Calculated properties

r2SCAN gives Ni2ZrLa [P4/mmm, No. 123] a unscreened plasma energy of free electrons of 4.94 eV, a least unscreened plasma energy over polarisations of 3.89 eV, a lowest plasmon of 11.51 eV, a plasmonic quality −ε1/ε2 at 633 nm of 0.02, a sunlight absorbed by an opaque piece of 41 % and a daylight through a 10 nm film of 27 %.
r2SCAN gives FrBe2BO3F2 [R32, No. 155] a distance to the next valence band of 0.00 eV.
r²SCAN+U gives TaTi5O12 [C2/m, No. 12] a magnetisation of 0.060 T.
r²SCAN+rVV10 gives RuAgTl2Cl6 [C2/m, No. 12] a band centre from the valence band top (filled shells, Ru 4d) of -2.35 eV, an electrons per atom (filled shells, Cl 3p) of 5.4 and a band centre from the valence band top (filled shells, Cl 3p) of -3.50 eV.
r²SCAN+rVV10 gives ScSrSb [P4/nmm, No. 129] a mean Bader charge (Sr) of 1.28 e, a mean Bader charge (Sc) of 1.00 e and a mean Bader charge (Sb) of -2.28 e.
r2SCAN gives YScIr [P-62m] a mean Bader basin volume (Y) of 16.3 Å³, a mean Bader basin volume (Sc) of 12.1 Å³ and a mean Bader basin volume (Ir) of 36.8 Å³.
r2SCAN predicts that Na3Mn2ScSe6 [C2/m] has a resistivity times mean free path along worst axis of 104 ×10⁻¹⁶ Ω m² and a spin polarisation of current of 100 %.
r2SCAN predicts that Pt2IrRuLa6 [R3, No. 146] has an interband ε2 (3 eV) of 12 and an interband ε2 (5 eV) of 7.7.
r²SCAN+U+rVV10 shifted to the HSE06 gap gives FeSn2B2O6 [C2/m, No. 12] a refractive index at long wavelengths of 2.17, an electronic permittivity of 4.70, a refractive index at 589 nm of 2.34, a birefringence at long wavelengths of 0.232, a birefringence at 589 nm of 0.460 and an onset of direct absorption at 1 per μm of 2.34 eV.
r2SCAN predicts that MnPb2LiO6 [R3, No. 146] has a nearest neighbours (Mn–O) of 1.86 Å, a nearest neighbours (Li–O) of 2.02 Å and a nearest neighbours (Pb–O) of 2.16 Å.
r2SCAN predicts that Ga3InCu4La2 [P-4m2, No. 115] has an absorption of a small sphere in water (400 to 700 nm) of 23 μm²/μm³ and an absorption of a small sphere in water (700 to 1350 nm) of 5.8 μm²/μm³.
r2SCAN predicts that Ca2MgPd2 [C2/c] (remark: metallic, and in good metals electrons carry most of the heat) has a bulk over shear modulus of 2.38, a longitudinal sound speed of 4.34 km/s, a transverse sound speed of 2.25 km/s, a mean sound speed of 2.52 km/s, a Debye temperature of 265 K and a minimum lattice thermal conductivity of 0.61 W/(m K).
r²SCAN+rVV10 predicts that ZrInNaBr6 [P-31c, No. 163] has an energy of formation of -1.43 eV per atom.
r2SCAN gives Mo6VTa [P4/mmm, No. 123] a mean Bader charge (Ta) of 0.59 e, a mean Bader charge (V) of 0.73 e and a mean Bader charge (Mo) of -0.22 e.
r²SCAN+U gives CoCuTeO6 [Pc, No. 7] a calculated least direct gap of 0.86 eV and a calculated band gap with spin-orbit coupling of 0.78 eV.
r²SCAN+rVV10 predicts that La4SrTe5 [C2/m, No. 12] has an interband ε2 (3 eV) of 2.2 and an interband ε2 (5 eV) of 9.5.